Computed values

bare AlN(101̄0) surface, F atom (bonded to Si; one of 2 alike) of intact adsorbed SiF4, coverage 1.08 per nm² by PBEsol ΔSCF on r2SCAN+rVV10 geometries (remark: not checked against measurements; at best metastable, as a reacted form is lower; less sure, as electrons probably drifted into a level that the hole pulls down) → F 1s binding energy shift relative to F bonded to Si in gas-phase SiF₄ -0.72 eV
α-cristobalite SiO2(101) with 2.4 OSiMe3 and 2.4 OH per nm², F atom (in C4F6; bonded to C; F-C 1.31 Å; one of 3 alike) of reacted hexafluorobutadiene (turned into C5H3F6 (with CH3 from the slab, on Si)), coverage 0.61 per nm² by HSE06 ΔSCF on r2SCAN+rVV10 geometries (remark: not checked against measurements; one of several forms of this termination; other products may be lower) → F 1s core-level binding energy shift ΔE_B referenced to F in the 1.31 Å F–C bond of the free C₄F₆ molecule -1.75 eV
monoclinic zirconia, Cl_O–Fᵢ, charge +2, on the O site with 3 Zr at 2.05 to 2.16 Å, atom: F with 3 Zr at 2.21 to 2.38 Å, 5 O at 2.42 to 2.66 Å and 1 Cl at 2.53 Å, part of the defect by r2SCAN ΔSCF (remark: such values missed their lab check, which had only other elements) → F 1s BE shift referenced to the fluorine-on-oxygen defect with charge +1 -0.71 eV, initial-state component of the F 1s XPS chemical shift, referenced to fluorine substituting for oxygen in the +1 charge state -0.54 eV, final-state contribution to the F 1s core-level shift relative to F on the O site in charge state +1 -0.17 eV
Mo(110), with half a layer of O in threefold hollows (2×1), F atom (bonded to 3 Mo of the surface; one of 2 alike) of reacted MoF6 (split into F4Mo (on Mo and O) and 2 × F (on Mo)), coverage 0.89 per nm² by r2SCAN ΔSCF on r2SCAN+rVV10 geometries (remark: not checked against measurements; other products may be lower) → F 1s binding energy shift relative to F bonded to Mo in gas-phase MoF₆ (work function of the adsorbate-free surface added) -3.48 eV, F 1s initial-state shift vs. Mo-bound F in MoF₆(g), adsorbate-free surface work function added -0.63 eV, final-state term of ΔBE(F 1s) vs. F bonded to Mo in gas-phase MoF₆, after adding the work function Φ of the adsorbate-free surface -2.85 eV
bare Cu(111) slab, F atom (bonded to Ge, and to Cu of the surface; F-Ge 1.82 Å, F-surface Cu 2.11 Å) of intact adsorbed GeF4, coverage 1.14 per nm² by RPBE ΔSCF on r2SCAN+rVV10 geometries (remark: not checked against measurements; at best metastable, as a reacted form is lower) → F 1s binding energy shift relative to F bonded to Ge in gas-phase GeF₄ (work function of the adsorbate-free surface added) -5.23 eV
TiN(111) slab capped by a complete O plane in place of the next N plane, with one O–H bond per three capping O atoms, F atom (bonded to Ti of the surface; accepting an H bond from O) of reacted NF3 (split into F2N (on Ti) and F (on Ti)), coverage 1.08 per nm² by RPBE ΔSCF on r2SCAN+rVV10 geometries (remark: not checked against measurements; an idealized termination; other products may be lower) → F 1s binding energy shift relative to F bonded to N in gas-phase NF₃ (work function of the adsorbate-free surface added) -6.80 eV
β-Si3N4(0001) with 6.0 NH2 and 6.0 NH per nm², F atom (in F5W; bonded to W; F-W 1.92 Å) of the adsorbed product of the step N-H* + WF6 → N-WF5* + HF, coverage 0.67 per nm² by r2SCAN ΔSCF on r2SCAN+rVV10 geometries (remark: not checked against measurements; the product may have lower forms; less sure, as electrons probably drifted into a level that the hole pulls down) → F 1s binding energy shift relative to F bonded to W in gas-phase WF₆ -6.14 eV, F 1s final-state shift (screening part only) vs. W-bonded F in WF₆(g) -1.16 eV
α-Al2O3 [R-3c], F on O's site next to a vacancy of O, charge -1, atom: F with 3 Al at 1.73 to 2.14 Å, part of the defect by HSE06 ΔSCF on r2SCAN geometries (remark: such values missed their lab check, which had only other elements) → F 1s BE shift referenced to the fluorine-on-oxygen defect with charge +1 -2.26 eV
clean amorphous InGaZnO₄, F atom (bonded to Ga of the surface; F-surface Ga 1.74 Å) of reacted XeF2 (split into Xe (on Zn) and 2 × F (on Ga)), coverage 0.86 per nm² by r2SCAN ΔSCF on r2SCAN+rVV10 geometries (remark: not checked against measurements; one small patch, and a learned potential made the glass; other products may be lower) → F 1s binding energy shift relative to F bonded to Xe in gas-phase XeF₂ -1.13 eV, F 1s BE shift, initial-state part (reference: F bonded to Xe in gas-phase XeF₂) -0.70 eV, F 1s final-state shift (screening part only) vs. Xe-bonded F in XeF₂(g) -0.43 eV
clean CoSi₂(111) surface with Si–Co–Si trilayer termination, F atom (bonded to Si of the surface; one of 3 alike) of reacted SF4 (split into FS (on Co and Si) and 3 × F (on Si)), coverage 0.91 per nm² by PBEsol ΔSCF on r2SCAN+rVV10 geometries (remark: not checked against measurements; other products may be lower) → F 1s binding energy plus the adsorbate-free surface's work function, minus the mean 1s binding energy of the inequivalent F atoms bonded to S in gaseous SF₄ -3.83 eV
bare RuAl(110) surface, F atom (in C2H6FSi; bonded to Si, and to Ru of the surface) of reacted SiMe3F (split into C2H6FSi (on Ru) and CH3 (on Ru)), coverage 1.00 per nm² by RPBE ΔSCF on r2SCAN+rVV10 geometries (remark: not checked against measurements; other products may be lower) → core-level F 1s binding-energy shift (relative to F bonded to Si in gaseous SiMe3F, after adding the adsorbate-free surface's work function) -2.10 eV
a-HfO₂ with OH coverage of 6.7 nm⁻², F atom (bonded to W, and to Hf of the surface) of intact adsorbed WF6, coverage 0.84 per nm² by HSE06 ΔSCF on r2SCAN+rVV10 geometries (remark: not checked against measurements; one small patch, and a learned potential made the glass; partly dissociated, with a bond stretched by over 18%; a bond of the surface opens) → F 1s binding energy shift relative to F bonded to W in gas-phase WF₆ -4.09 eV